Formula	Space group	System	Method	Result
monoclinic Sr<sub>2</sub>Sn<sub>3</sub>O<sub>8</sub>	C2/m	Br<sub>O</sub> (site 2 of 3), 1 in 16	r2SCAN	calculated maximum bandgap in the neighbourhood of the Fermi energy 2.670 eV; calculated HOMO-LUMO gap 0.000 eV
ZrMoSi	Pnma	(100) surface, 10.4 Å film	BLYP	density of states within about 0.2 eV of the Fermi energy 0.699 states/eV per atom
PbTi2SnO6	Amm2	-	HSE06	lattice parameter along the a axis 3.795 Å; unit-cell edge length b 7.562 Å; lattice parameter c 9.531 Å
cubic Hf<sub>3</sub>Zn<sub>3</sub>N	Fd-3m	Ta<sub>Hf</sub>, 1 in 12	PBEsol	density of states within about 0.4 eV of the Fermi energy 0.570 states/eV per atom